First-principles data

[HSE06 + transition-state theory with r2SCAN prefactors] V_O in a-Ga-Zn-O (Ga:Zn = 2:1), 168-atom model no. 3 (remark: a learned potential made the glass; not checked against measurements): activation energy for defect diffusion (charge +2, 100–400 °C) = 1.84 eV, log D_0 (base 10, D_0 in cm²/s) from the Arrhenius relation D = D_0 exp(-E_a/kT), q = +2, 100 to 400 °C = -0.2